PBEsol+D3 predicts that PbSiGe6 [Amm2] (+0.8% uniaxial strain along [010]) has a strain energy per atom of 0.489 meV atom⁻¹ and a σ (uniaxial, tension positive) of 0.754 GPa. PBE+D3(BJ) gives Sn3S5Se [P3m1] (+3% uniaxial strain along [0001]) a volume per atom of 23.5 Å^3/atom. PBE predicts that Sc2GaAl [Cmmm] has a maximum first-shell bond length around gallium of 3.145 Å. PBE+D3(BJ) predicts that InPS2Te2 [C2] (-2% biaxial strain in the (001) plane) has an average electron effective mass of 0.39 mₑ. PBEsol gives NaSb [P4/mmm] (-1% biaxial strain in the (001) plane) a density of states N(E) averaged over approximately EF ± 0.2 eV of 0.289 states/eV per atom, a Fermi velocity averaged over the Fermi surface of 12.02 10⁵ m/s, a strain energy per atom of 2.133 meV atom⁻¹ and a mean in-plane stress σ∥ (positive = tensile) of -1.088 GPa. optB88-vdW gives InAl [R-3m] (remark: doubtful) a Fermi velocity averaged over the Fermi surface of 13.55 10⁵ m/s. PBE gives LiMnSeTe [Cm] (+1.5% uniaxial strain along [100]) a calculated bandgap of 0.00 eV. rVV10 gives Ge2SSe [P21/m] a volume per atom of 23.8 Å^3/atom. PBEsol predicts that InAl2N3 [Cmc2_1] (+1% biaxial strain in the (001) plane) has a calculated bandgap of 2.11 eV. PBEsol predicts that TaHf4C2N3 [R-3m] has a volume per atom of 11.4 Å^3/atom. r²SCAN+rVV10 predicts that W2S3Se [P2_1/m] (remark: doubtful: it includes the strain energy of another functional's geometry) has a heat of formation of -0.87 eV/atom. PBEsol gives Ge3Si [P3m1] (+1.8% shear strain between [1-100] and [0001]) a strain energy per atom of 0.838 meV atom⁻¹ and a shear stress σs of 0.704 GPa.